Calculated properties

bare NiAl(110)
functional: PBEsol ΔSCF on r²SCAN+rVV10 geometries
remark: its lab check passed, but had no case like this; its calibration, in a metal, may not carry over
bulk Al 2p3/2 core-level BE (interior component, zero at the Fermi level, one-line calibration to experiment): 72.46 eV

bare RuAl (110) substrate, surface Al atom (bonded to 6 Ru and 4 Al; level with the surface's top heavy atom; one of 8 alike)
functional: r²SCAN ΔSCF on r²SCAN+rVV10 geometries
remark: its lab check passed, but had no case like this; its calibration, in a metal, may not carry over
Al 2p3/2 BE (vs. EF, one-point calibration to experiment): 71.71 eV

hydroxylated α-Al2O3(1-102), with 4.1 terminal OH and 4.1 bridging OH per nm², surface Al atom (bonded to 5 O, and to Cl of the adsorbate; 1.7 Å below the adsorbate-free surface's top heavy atom; one of 2 alike) beside the adsorbed product of the step O-H* + HfCl4 → O-HfCl3* + HCl, coverage 0.82 per nm²
functional: r²SCAN ΔSCF on r²SCAN+rVV10 geometries
remark: its lab check passed, but had no case like this; its calibration, in a metal, may not carry over; the product may have lower forms
Al 2p3/2 binding energy (referenced to the vacuum level of the adsorbate-free surface, calibrated to one measured line): 79.12 eV

clean Al(111) surface, surface Al atom (bonded to 9 Al, and to Zr of the adsorbate; level with the adsorbate-free surface's top heavy atom; one of 2 alike) beside intact adsorbed ZrCl4, adsorption density 0.91 nm⁻²
functional: RPBE ΔSCF on r²SCAN+rVV10 geometries
remark: its lab check passed, but had no case like this
Al 2p3/2 BE (vs. EF, one-point calibration to experiment): 72.47 eV
Al 2p3/2 core-level shift with respect to the substrate line: -0.17 eV

clean Rh(111) surface, Al atom (in C2H6Al; bonded to 2 C, and to 3 Rh of the surface) of reacted AlHMe2 (split into C2H6Al (on Rh) and H (on Rh)), adsorption density 1.01 nm⁻²
functional: PBEsol ΔSCF on r²SCAN+rVV10 geometries
remark: its lab check passed, but had no case like this; its calibration, in a metal, may not carry over; other products may be lower
Al 2p3/2 BE (vs. EF, one-point calibration to experiment): 72.42 eV

clean monoclinic HfO2(-111) surface, Al atom (bonded to 3 C, and to O of the surface) of intact adsorbed AlEt3, adsorption density 0.76 nm⁻²
functional: PBEsol ΔSCF on r²SCAN+rVV10 geometries
remark: its lab check passed, but had no case like this; its calibration, in a metal, may not carry over
Al 2p3/2 binding energy (referenced to the vacuum level of the adsorbate-free surface, calibrated to one measured line): 77.30 eV

Si(100)-(2×1), with one OH and one H on each dimer, and every OH on the same side of the row, Al atom (bonded to 3 C, and to O of the surface) of intact adsorbed AlMe3, coverage 0.85 per nm²
functional: PBEsol ΔSCF on r²SCAN+rVV10 geometries
remark: its lab check passed, but had no case like this; its calibration, in a metal, may not carry over; at best metastable, as a reacted form is lower
Al 2p3/2 binding energy (referenced to the vacuum level of the adsorbate-free surface, calibrated to one measured line): 76.70 eV

gaseous tris(acetylacetonato)aluminium (Al(acac)3), Al atom (bonded to 6 O), isolated molecule
functional: r²SCAN ΔSCF on r²SCAN+rVV10 geometries
remark: its lab check passed, but lacked some of these elements; its calibration, in a metal, may not carry over
vacuum-referenced Al 2p3/2 core-level binding energy calibrated against one experimental peak: 79.16 eV

AlN(0001) with 0.75 ML NH2 and 0.25 ML NH3 together capping every top Al atom, surface Al atom (bonded to 3 N, and to F of the adsorbate; 2.0 Å below the adsorbate-free surface's top heavy atom) beside reacted F2 (split into HF (with H from the slab, with no bond to the surface) and F (on Al)), adsorption density 1.00 nm⁻²
functional: r²SCAN ΔSCF on r²SCAN+rVV10 geometries
remark: its lab check passed, but had no case like this; the slab has an unscreened polarization field; the slab's own field lowers the top's lines by roughly 0.55 eV against the substrate's; its calibration, in a metal, may not carry over; other products may be lower
Al 2p3/2 binding energy (referenced to the vacuum level of the adsorbate-free surface, calibrated to one measured line): 77.57 eV

(101) face of alpha-cristobalite SiO2 carrying 4.9 hydroxyls per square nanometre as single silanols, Al atom (in CH3AlCl; bonded to C and Cl, and to 2 O of the surface) of the adsorbed product of the step O-H* + AlMe2Cl → O-AlMeCl* + CH4, adsorption density 0.61 nm⁻²
functional: PBEsol ΔSCF on r²SCAN+rVV10 geometries
remark: its lab check passed, but had no case like this; its calibration, in a metal, may not carry over; the product may have lower forms
Al 2p3/2 binding energy (referenced to the vacuum level of the adsorbate-free surface, calibrated to one measured line): 79.85 eV

OH-terminated amorphous InGaZnO4 (6.9 OH nm⁻²), Al atom (bonded to 3 C, and to O of the surface) of intact adsorbed AlMe3, adsorption density 0.86 nm⁻²
functional: HSE06 ΔSCF on r²SCAN+rVV10 geometries
remark: its lab check passed, but had no case like this; one small patch, and a learned potential made the glass; the surface is metastable, as it has a lower form; its calibration, in a metal, may not carry over; at best metastable, as a reacted form is lower
Al 2p3/2 binding energy (referenced to the vacuum level of the adsorbate-free surface, calibrated to one measured line): 76.96 eV

bare Mo(110), Al atom (bonded to 3 C, and to 3 Mo of the surface) of intact adsorbed AlMe3, coverage 0.89 per nm²
functional: r²SCAN ΔSCF on r²SCAN+rVV10 geometries
remark: its lab check passed, but had no case like this; its calibration, in a metal, may not carry over; at best metastable, as a reacted form is lower
Al 2p3/2 BE (vs. EF, one-point calibration to experiment): 72.22 eV

amorphous Si3N4 surface with 4.3 NH2 and 4.3 NH groups per nm², Al atom (bonded to 3 C, and to N of the surface) of intact adsorbed AlMe3, adsorption density 0.86 nm⁻²
functional: r²SCAN ΔSCF on r²SCAN+rVV10 geometries
remark: its lab check passed, but had no case like this; one small patch, and a learned potential made the glass; the surface is metastable, as it has a lower form; its calibration, in a metal, may not carry over
Al 2p3/2 binding energy (referenced to the vacuum level of the adsorbate-free surface, calibrated to one measured line): 76.28 eV

OH-covered 4H-SiC (0001) face (one OH per topmost silicon atom), Al atom (bonded to 2 C and Cl, and to O of the surface) of intact adsorbed AlMe2Cl, adsorption density 1.02 nm⁻²
functional: r²SCAN ΔSCF on r²SCAN+rVV10 geometries
remark: its lab check passed, but had no case like this; an idealized termination; its calibration, in a metal, may not carry over
Al 2p3/2 binding energy (referenced to the vacuum level of the adsorbate-free surface, calibrated to one measured line): 78.11 eV

gaseous triethoxoaluminium (Al(OEt)3), Al atom (bonded to 3 O), free molecule
functional: r²SCAN ΔSCF on r²SCAN+rVV10 geometries
remark: its lab check passed, but lacked some of these elements; its calibration, in a metal, may not carry over
vacuum-referenced Al 2p3/2 core-level binding energy calibrated against one experimental peak: 80.02 eV

clean Ir(111) surface, Al atom (in CH3Al; bonded to C, and to 3 Ir of the surface) of reacted AlHMe2 (split into CH3Al (on Ir), H (on Ir) and CH3 (on Ir)), adsorption density 0.98 nm⁻²
functional: r²SCAN ΔSCF on r²SCAN+rVV10 geometries
remark: its lab check passed, but had no case like this; its calibration, in a metal, may not carry over; other products may be lower
Al 2p3/2 BE (vs. EF, one-point calibration to experiment): 72.34 eV